formula	space group	method	remark	mixing energy relative to AlB2As3 and AlB2P3 in the P3m1 structure [meV atom⁻¹]
Al2B4AsP5	No. 8	LDA	doubtful: it includes the strain energy of another functional's geometry	0.934
Al2B4As5P	No. 8	LDA	doubtful: it includes the strain energy of another functional's geometry	11.53